Computed values

Compound & Symmetry & Method & Electron effective mass [mₑ] \\
\hline
Rb$_3$BaPu$_2$O$_9$ & Cm, No. 8 & r²SCAN & 8.80 \\